DFT results

Within MEAM (force field), MoPt2-type VPt₂ (+1.2% biaxial strain in the (100) plane) is found to have a strain-induced change in total energy of 5.647 meV per atom and a ⟨σ∥⟩ (tension positive) of 4.748 GPa.

PdNi₃Ge₂Si₂ (Pm) (+1.6% biaxial strain in the (100) plane) was studied in PBEsol (remark: doubtful), where its strain-induced change in total energy equals 5.077 meV per atom.

Zr2InC MAX phase (P63/mmc) (+2% biaxial strain in the (0001) plane) was studied in LDA, where its strain-induced change in total energy equals 11.91 meV per atom and its ⟨σ∥⟩ (tension positive) equals 5.782 GPa.

Within SevenNet-l3i5 (machine-learned potential), IrCo (R3̄m) (-2.4% biaxial strain in the (11-20) plane) is found to have a strain-induced change in total energy of 26.58 meV per atom and a ⟨σ∥⟩ (tension positive) of -14.07 GPa.

Hg₂SeTe (P3m1) (+3% uniaxial strain along [11-20], other dimensions held) was studied in Stillinger-Weber (force field), where its strain-induced change in total energy equals 5.856 meV per atom and its tension-positive uniaxial stress equals 1.998 GPa.

Within SevenNet-0 (machine-learned potential), SnGeSi₆ (R3m) (+2.4% biaxial strain in the (0001) plane) is found to have a strain-induced change in total energy of 10.66 meV per atom and a ⟨σ∥⟩ (tension positive) of 3.083 GPa.

Within PBEsol, WSiC₂ (Cm) (-0.5% uniaxial strain along [100]) is found to have a strain-induced change in total energy of 0.306 meV per atom and a tension-positive uniaxial stress of -1.587 GPa.

tin diselenide (Ibam) (+1.5% uniaxial strain along [100], other dimensions held) was studied in PBE+D3(BJ), where its strain-induced change in total energy equals 0.317 meV per atom and its tension-positive uniaxial stress equals 0.240 GPa.

Within PBEsol, Mg₆SeTe₅ (Cmmm) (+2.4% biaxial strain in the (001) plane, other dimensions held) is found to have a strain-induced change in total energy of 10.23 meV per atom and a ⟨σ∥⟩ (tension positive) of 2.575 GPa.

Within PET-OMat-S (machine-learned potential), InGa2As2Sb (Imm2) (+2% biaxial strain in the (001) plane, other dimensions held) is found to have a strain-induced change in total energy of 7.290 meV per atom and a ⟨σ∥⟩ (tension positive) of 2.035 GPa.

lanthanum sulfide (Pnma) (+1.5% biaxial strain in the (001) plane) was studied in PBE, where its strain-induced change in total energy equals 4.254 meV per atom and its ⟨σ∥⟩ (tension positive) equals 1.753 GPa.

Within PBEsol, Ru₄GeSi₃ (R3) (+1.5% biaxial strain in the (0001) plane) is found to have a strain-induced change in total energy of 7.974 meV per atom and a ⟨σ∥⟩ (tension positive) of 6.401 GPa.

Mg₅In (P6̄2m) (+1.5% uniaxial strain along [0001], other dimensions held) was studied in PBE, where its strain-induced change in total energy equals 0.997 meV per atom and its tension-positive uniaxial stress equals 0.784 GPa.

Within PBEsol, Ni₄SiGe₃ (Pm) (+2% uniaxial strain along [010], other dimensions held) (remark: doubtful) is found to have a strain-induced change in total energy of 3.095 meV per atom.

zinc blende ZnS (-2% uniaxial strain along [111]) was studied in PBEsol, where its strain-induced change in total energy equals 3.075 meV per atom and its tension-positive uniaxial stress equals -2.419 GPa.

wurtzite cadmium selenide (+1.5% biaxial strain in the (0001) plane, other dimensions held) was studied in Stillinger-Weber (force field), where its strain-induced change in total energy equals 4.942 meV per atom and its ⟨σ∥⟩ (tension positive) equals 1.861 GPa.